Computed values

Crystal; Case; Functional; Remark; Result
amorphous Ga-Zn mixed oxide with a molar Ga-to-Zn ratio of 1:5; "O atom (neighbours Ga at 1.89 Å (which has 3 O), Zn at 2.01 Å (4 O), Zn at 2.03 Å (4 O), Zn at 2.03 Å (4 O); 3.18 Å from the defect) at an O vacancy holding one H (charge 0; as H on metal; the missing O was bonded to 2 Ga and 1 Zn; nearest metals Ga at 1.8 Å, Ga at 1.8 Å, Zn at 1.9 Å, Zn at 3.3 Å and Zn at 3.4 Å)"; DFT-r2SCAN; "not checked against measurements; a learned potential made the glass; it may ionize in a larger cell; this form is never the stable one in HSE06"; "¹⁷O isotropic hyperfine coupling constant -48.3 MHz; principal value of A(¹⁷O) with the smallest magnitude -37.6 MHz; intermediate-magnitude principal component of the oxygen-17 hyperfine interaction -38.1 MHz; largest-magnitude principal component of the oxygen-17 hyperfine interaction -69.3 MHz"
CCHCHC* dissociation into CHCHC* and C* on Pt(111); -; RPBE//rev-vdW-DF2; -; Ea from the adsorbed reactant 1.85 eV